Simulation summary

When a surface Si atom (bonded to 3 C, and to S of the adsorbate; 0.1 Å above the adsorbate-free surface's top heavy atom) beside reacted H2S (split into SH (on Si) and H (on C)) on bare 4H-SiC(11-20) (coverage 0.93 per nm²) is calculated with r²SCAN on r²SCAN+rVV10 geometries (remark: other products may be lower), the Q_Bader of Si (ground state) is 2.75 e and the Bader charge on Si in the core-hole state, including the charge of the hole is 1.69 e.

We ran r²SCAN on r²SCAN+rVV10 geometries on a surface Si atom (bonded to 3 N, and to Cl of the adsorbate; 0.4 Å above the adsorbate-free surface's top heavy atom; Si-N 1.70 to 1.73 Å, Si-adsorbate Cl 2.04 Å) beside reacted SiCl4 (split into Cl2Si (on N) and 2 × Cl (on Si)) on bare β-Si3N4 (10-10) surface (0.76 nm⁻² coverage) (remark: other products may be lower) and found that its Q_Bader of Si (ground state) is 3.06 e and its Bader charge on Si in the core-hole state, including the charge of the hole is 2.94 e.

When a Si atom (in C3H9Si; bonded to 3 C, and to O of the surface) of reacted SiMe3Cl (split into C3H9Si (on O) and Cl (on In)) on hydroxylated bixbyite In2O3(111) surface with 3.4 bridging OH groups per nm² (0.56 nm⁻² coverage) is calculated with r²SCAN on r²SCAN+rVV10 geometries (remark: other products may be lower), the Q_Bader of Si (ground state) is 2.92 e, the Bader charge on Si in the core-hole state, including the charge of the hole is 2.25 e and the Bader electron gain ΔN of the adsorbate in response to core ionization (overestimates the transferred charge) is 0.27.

We ran r²SCAN on r²SCAN+rVV10 geometries on a Si atom (bonded to O and 3 C) of intact adsorbed SiMe3(OH) on bare Cu(111) (coverage 1.14 per nm²) and found that its Q_Bader of Si (ground state) is 2.89 e.

We ran r²SCAN on r²SCAN+rVV10 geometries on a Si atom (bonded to 2 H, and to O of the surface) of intact adsorbed SiH2 on α-cristobalite SiO2(101) surface with 2.4 OSi(CH3)3 and 2.4 OH groups per nm² (0.61 nm⁻² coverage) (remark: one of several forms of this termination; at best metastable, as a reacted form is lower) and found that its Q_Bader of Si (ground state) is 1.43 e, its Bader charge on Si in the core-hole state, including the charge of the hole is 1.23 e and its Bader electron gain ΔN of the adsorbate in response to core ionization (overestimates the transferred charge) is 0.34.

We ran r²SCAN on r²SCAN+rVV10 geometries on a Si atom (in C3H9Si; bonded to 3 C, and to O of the surface) of the adsorbed product of the step O-H* + SiMe3(NMe2) → O-SiMe3* + HNMe2 on (001)-oriented monoclinic ZrO2 after surface hydroxylation (7.5 × 10¹⁴ OH/cm² in bridging sites) (0.93 nm⁻² coverage) (remark: the product may have lower forms) and found that its Q_Bader of Si (ground state) is 2.91 e, its Bader charge on Si in the core-hole state, including the charge of the hole is 2.27 e and its Bader electron gain ΔN of the adsorbate in response to core ionization (overestimates the transferred charge) is 0.24.

When a Si atom (in C3H9Si; bonded to 3 C, and to O of the surface) of reacted SiHMe3 (split into C3H9Si (on Hf and O) and H (on Hf)) on bare monoclinic HfO2(001) (coverage 0.95 per nm²) is calculated with r²SCAN on r²SCAN+rVV10 geometries (remark: the surface is metastable, as it has a lower form; other products may be lower), the Q_Bader of Si (ground state) is 2.89 e, the Bader charge on Si in the core-hole state, including the charge of the hole is 2.20 e and the Bader electron gain ΔN of the adsorbate in response to core ionization (overestimates the transferred charge) is 0.26.

When a Si atom (bonded to 3 H and N) of intact adsorbed SiH3(NMe2) on Ir(111) surface with a 1/4 ML (2×2) oxygen overlayer in fcc hollow sites (0.98 nm⁻² coverage) is calculated with r²SCAN on r²SCAN+rVV10 geometries (remark: at best metastable, as a reacted form is lower), the Q_Bader of Si (ground state) is 2.69 e, the Bader charge on Si in the core-hole state, including the charge of the hole is 1.86 e and the Bader electron gain ΔN of the adsorbate in response to core ionization (overestimates the transferred charge) is 0.43.

We ran r²SCAN on r²SCAN+rVV10 geometries on a Si atom (in Cl5Si2; bonded to 3 Cl and Si, and to O of the surface) of the adsorbed product of the step O-H* + Si2Cl6 → O-Si(SiCl3)Cl2* + HCl (SiCl3 = trichlorosilyl) on hydroxylated hexagonal La2O3(0001) (10.0 OH/nm²) (0.83 nm⁻² coverage) (remark: one of several forms of this termination; the surface is metastable, as it has a lower form; the product may have lower forms; a little less sure, as it converged slowly) and found that its Bader charge on Si in the core-hole state, including the charge of the hole is 1.43 e and its Bader electron gain ΔN of the adsorbate in response to core ionization (overestimates the transferred charge) is 0.27.

We ran r²SCAN on r²SCAN+rVV10 geometries on a Si atom (bonded to 3 H and N) of intact adsorbed SiH3(NiPr2) on pristine AlN(10-10) (1.08 nm⁻² coverage) (remark: at best metastable, as a reacted form is lower) and found that its Q_Bader of Si (ground state) is 2.71 e, its Bader charge on Si in the core-hole state, including the charge of the hole is 1.88 e and its Bader electron gain ΔN of the adsorbate in response to core ionization (overestimates the transferred charge) is 0.22.

When the V(N)–Si(B) center in h-boron nitride (P63/mmc, No. 194) (at the measured lattice, charge -2, atom: Si with 2 N at 1.93 to 1.96 Å and 3 B at 1.94 to 2.29 Å, part of the defect) is calculated with r2SCAN meta-GGA, the QTAIM atomic charge of Si in the ground state is 2.11 e.

We ran r²SCAN on r²SCAN+rVV10 geometries on a surface Si atom (bonded to 2 Si and 4 Ti, and to Ge of the adsorbate; level with the adsorbate-free surface's top heavy atom; one of 2 alike) beside reacted GeCl4 (split into Ge (on Si) and 4 × Cl (on Ti)) on bare C54-TiSi2(001) (coverage 0.64 per nm²) (remark: the thin slab distorts; the surface is metastable, as it has a lower form; other products may be lower) and found that its Q_Bader of Si (ground state) is -0.47 e and its Bader charge on Si in the core-hole state, including the charge of the hole is -1.02 e.

We ran r²SCAN on r²SCAN+rVV10 geometries on a surface Si atom (bonded to 2 Si, and to 2 Cl of the adsorbate; 1.2 Å above the adsorbate-free surface's top heavy atom) beside reacted Cl2 (split into 2 × Cl (on Si)) on hydrogen-terminated silicon (110) with one hydrogen atom on each outermost silicon atom (0.80 nm⁻² coverage) (remark: other products may be lower) and found that its Q_Bader of Si (ground state) is 1.28 e and its Bader charge on Si in the core-hole state, including the charge of the hole is 0.38 e.

When a Si atom (in Cl5Si2; bonded to 3 Cl and Si) of reacted Si2Cl6 (split into Cl5Si2 (on As) and Cl (on Ga)) on pristine GaAs(110) (0.74 nm⁻² coverage) is calculated with r²SCAN on r²SCAN+rVV10 geometries (remark: other products may be lower), the Q_Bader of Si (ground state) is 2.04 e, the Bader charge on Si in the core-hole state, including the charge of the hole is 1.36 e and the Bader electron gain ΔN of the adsorbate in response to core ionization (overestimates the transferred charge) is 0.40.

We ran r²SCAN on r²SCAN+rVV10 geometries on a Si atom (in Cl5Si2; bonded to 2 Cl and Si, and to 2 O of the surface) of the adsorbed product of the step O-H* + Si2Cl6 → O-Si(SiCl3)Cl2* + HCl (SiCl3 = trichlorosilyl) on OH-terminated β-Ga2O3(010) with 5.8 terminal and 5.8 bridging hydroxyls per nm² (0.73 nm⁻² coverage) (remark: the product may have lower forms) and found that its Q_Bader of Si (ground state) is 2.56 e, its Bader charge on Si in the core-hole state, including the charge of the hole is 1.72 e and its Bader electron gain ΔN of the adsorbate in response to core ionization (overestimates the transferred charge) is 0.37.

We ran r²SCAN on r²SCAN+rVV10 geometries on a surface Si atom (bonded to O and 2 Si, and to F of the adsorbate; 1.6 Å below the adsorbate-free surface's top heavy atom) beside reacted MoF6 (split into F5Mo (on Ge) and F (on Si)) on Si0.5Ge0.5(100) surface with OH bound to the Si atom and H to the Ge atom of each dimer, on alternating sides of the row (0.82 nm⁻² coverage) (remark: one random arrangement of the alloy; other products may be lower) and found that its Q_Bader of Si (ground state) is 1.57 e and its Bader charge on Si in the core-hole state, including the charge of the hole is 0.83 e.

We ran r2SCAN meta-GGA on cleavage through a sheet of Si on Mo sites in the (100) plane of Mo (Im-3m) (2.52 Si per nm² or 1 per 4 primitive cells of the plane, neutral cell, cut between atomic planes 1.58 Å apart, with Si on the relaxed surface after cleaving) (remark: r2SCAN probably overstates the clean faces' magnetism) and found that its Bader charge on Si is -0.63 e, its closest Si-Mo contact is 2.617 Å and its signed perpendicular distance Δz of Si above the outermost atom of the host is -0.03 Å.

We ran r²SCAN on r²SCAN+rVV10 geometries on a Si atom (in Cl5Si2; bonded to 3 Cl and Si) of reacted Si2Cl6 (split into Cl5Si2 (on P) and Cl (on In)) on pristine InP(110) (0.68 nm⁻² coverage) (remark: other products may be lower) and found that its Q_Bader of Si (ground state) is 2.07 e, its Bader charge on Si in the core-hole state, including the charge of the hole is 1.37 e and its Bader electron gain ΔN of the adsorbate in response to core ionization (overestimates the transferred charge) is 0.32.

When a surface Si atom (bonded to 6 Ni, and to Nb of the adsorbate; 1.5 Å below the adsorbate-free surface's top heavy atom) beside reacted NbCl5 (split into Cl3Nb (on Ni and Si), Cl (on Si) and Cl (on Ni and Si)) on bare NiSi(010), in the setting Pnma, whose b is the shortest axis (coverage 0.89 per nm²) is calculated with r²SCAN on r²SCAN+rVV10 geometries (remark: the thin slab distorts; the surface is metastable, as it has a lower form; other products may be lower), the Q_Bader of Si (ground state) is 0.29 e and the Bader charge on Si in the core-hole state, including the charge of the hole is -0.45 e.

When Sc on Hf's site in HfSiO4 (I41/amd) (charge -1, atom: Si with 4 O at 1.61 to 1.63 Å, 3.0 Å from the defect) is calculated with r2SCAN meta-GGA, the QTAIM atomic charge of Si in the ground state is 3.19 e and the defect-induced change in the Bader charge on silicon is 0.00 e.